According to HSE06 hybrid DFT, ordered Na0.8Li0.2At [R-3m] has a theoretical direct gap Eg^dir of 3.43 eV, a theoretical Eg^SOC of 2.43 eV and a theoretical lowest direct bandgap including spin-orbit interaction of 2.43 eV. At the r2SCAN meta-GGA level, HgTm [Pm-3m] shows a CIELAB lightness L* of 76, a CIELAB a* of 1, a CIELAB yellow-blue coordinate b* of -3 and a C* of 4.